Simulation summary

Q: What does r²SCAN give for a neutral In interstitial in La6In2C in Fm-3m (36-atom cell)?
A: The maximum atomic displacement in the host lattice is 1.323 Å.